GGA-PBEsol gives Cu3SbS4 (P-43m) (-2.4% uniaxial strain along [111]) a lowest zone-centre optic mode frequency (negative when imaginary) of 68.17 1/cm.
AM05 predicts that WC-type molybdenum monocarbide (biaxial ε∥ = +2%, (0001) plane) has an average volume per atom of 10.4 Å3/atom.
GGA-PBEsol predicts that NiAu₄Cd (P4/mmm, tetragonal) has a lowest zone-centre optic mode frequency (negative when imaginary) of 52.61 1/cm.
GGA-PBEsol predicts that CoIr₃Sb₄Te₄ (R3, rhombohedral) (biaxial ε∥ = -1.2%, (0001) plane) (remark: without LO-TO splitting) has a highest-frequency Γ mode without LO–TO splitting of 246 1/cm.
HSE predicts that Sr₂Cr₂OS₂F₂ (I4/mmm, tetragonal) (pressurized to 12 GPa) has a magnetization M of 0.89 μB/atom.
GGA-PBEsol predicts that Cs2Cd2SPo2 (C2/m) has a lowest zone-centre optic mode frequency (negative when imaginary) of 30.77 1/cm.
GGA-PBEsol gives InGaAl₄P₂Sb₄ (Cm, monoclinic) (remark: doubtful) a me* of 0.19 m0.
HSE predicts that CdAu₂Al (P4/mmm, tetragonal) has an average volume per atom of 17.7 Å3/atom.